formula & symmetry & system & method & result \\
\hline
cubic MgMnAu₂ & #225 & - & hybrid DFT (HSE06) & magnetic moment 1.11 μ_B/atom \\
trigonal lithium rubidium molybdate (RbLiMoO₄) & #159 & +1% biaxial strain in the (0001) plane & HSE06+BSE & electron–hole binding energy of the lowest direct excitonic state 3.216 eV; excitation energy of the lowest-lying bright excitonic state 4.170 eV; refractive index at λ = 589 nm from the Bethe–Salpeter equation 1.716 \\
RbLiGeF6 & P312 & - & hybrid DFT (HSE06) & heat of formation -2.88 eV/atom \\
rhombohedral LiAl₂TaO₆ & #148 & - & M06-HF & computed band gap 12.97 eV \\